DFT results

When KSbN2 (space group Fd-3m) is calculated with r²SCAN (remark: doubtful: two programs disagree under PBEsol), the mean distance to the nearest neighbour is 2.350 Å, the lattice constant a is 8.835 Å and the mean distance from the Sb site to its 4 nearest neighbours is 1.913 Å.
We ran HISS on Fe₃PdNi₁₂ (space group P4/mmm, tetragonal) (remark: doubtful: the cell isn't fully relaxed) and found that its density of states within about 0.4 eV of the Fermi level is 0.187 states/eV per atom, its spin polarisation near the Fermi level is -5.63 % and its largest spin moment on one atom is 3.595 μB.
We ran GGA-PBEsol on HfZr₂Ag (space group P4/mmm, tetragonal) (biaxially strained by +1% in the (110) plane) and found that its volume is 21 Å³/atom.
When EuCu₂Ga₂ (space group P4/nmm, tetragonal) is calculated with r²SCAN, the net moment is 1.4 μB/atom.
We ran DSH on Kr (space group P6₃/mmc, hexagonal) and found that its theoretical smallest direct gap is 12.47 eV. As measured, Kr (solid, Fm-3m) has a band gap of 11.7 eV (from Wannier series limit, n=2 and 3 lines, optical exciton series).
We ran WC on Ag₂In₅ (space group C2/m, monoclinic) (remark: doubtful: it includes the strain energy of another functional's geometry) and found that its energy of formation is 0.0 eV/atom.
When ordered W₀.₇₅Mo₀.₂₅O₃ (space group I4mm, tetragonal) (pressure: 12 GPa) is calculated with GGA-PBEsol, the volume is 13 Å³/atom.
We ran GGA-PBEsol on Na2PdBr6 (space group R-3) (on the lattice of Na2PdCl6) and found that its theoretical smallest direct gap is 1.053 eV.
When Ba₂CuO₂ClBr (space group I4mm, tetragonal) is calculated with GAM, the energy of formation is -1.8 eV/atom.
We ran GGA-PBEsol on Si3Ge5 (space group R3m) (-1.5% biaxial strain in the (0001) plane) and found that its energy relative to the unstrained cell is 6.160 meV/atom and its mean in-plane stress, positive in tension is -3.007 GPa.
We ran mTASK on kesterite-type Cu₂ZnSiS₄ and found that its theoretical smallest direct gap is 2.933 eV. When Cu2ZnSiS4 (wurtz-stannite, Pmn21) is measured, the smallest direct gap is 3.32 eV (300 K).
We ran GGA-PBEsol on IrAl₈ (space group I4/mmm, tetragonal) and found that its volume is 15 Å³/atom.
When chalcopyrite AgInS₂ (space group I4̄2d, tetragonal) ([110] axis strained uniaxially by -0.5%) is calculated with GGA-PBEsol (remark: doubtful: the gap is so narrow that the bands may be inverted), the hole mass (harmonic mean over directions) is 0.144 m_e.
We ran PET-OMAD-S+D3(BJ) (machine-learned potential) on Cd4SSe2Te (space group P-4m2) (-1% uniaxial strain along [001]) and found that its energy relative to the unstrained cell is 0.193 meV/atom and its uniaxial stress, positive in tension is -0.217 GPa.
When In2Al2NAs3 (space group P3m1) is calculated with GAM, the theoretical band gap is 0.0 eV.
We ran GGA-PBEsol on Co4Ni3Cu (space group P2/m) and found that its density of states within about 0.2 eV of the Fermi level is 1.051 states/eV per atom, its spin polarisation near the Fermi level is -70.88 % and its largest spin moment on one atom is 1.672 μB.